Computed values

Compound, Symmetry, Case, Theory, Unit cell dimension a [Å], c [Å], Crystallographic density Dx [g/cm^3], Nearest-neighbor distance averaged over all atoms [Å], Shortest Ag–neighbor distance in the first coordination shell [Å], Distance from Ag to its farthest first-shell neighbor [Å]
Ag3Cu4Al3, P3m1, +3% biaxial strain in the (0001) plane, DFT (r2SCAN), 2.885, 20.67, 7.341, 2.606, 2.720, 2.885